DFT results

Calculations on RhCoTi2Li2Si2 in P-4m2 with r2SCAN+SOC yield a valence-band spin splitting of 0.00 meV, a conduction-band spin splitting of 0.00 meV and a coefficient α of the linear-in-k spin splitting in the conduction band of 0.09 eV Å.
Calculations on ordered Hg0.5Cd0.5Se in Pmn21 with r2SCAN+SOC yield a valence-band spin splitting of 0.00 meV, a linear spin-splitting coefficient for holes of 0.16 eV Å, a conduction-band spin splitting of 9 meV and a coefficient α of the linear-in-k spin splitting in the conduction band of 1.1 eV Å.
With r2SCAN+SOC, we obtain for C3H3N3S3 in P-1 a valence-band spin splitting of 0.00 meV, a linear spin-splitting coefficient for holes of 0.00 eV Å, a conduction-band spin splitting of 0.00 meV and a coefficient α of the linear-in-k spin splitting in the conduction band of 0.00 eV Å.
With r2SCAN+SOC, we obtain for CdRh2S4 in Fd-3m a valence-band spin splitting of 0.00 meV, a linear spin-splitting coefficient for holes of 0.00 eV Å, a conduction-band spin splitting of 0.00 meV and a coefficient α of the linear-in-k spin splitting in the conduction band of 0.00 eV Å.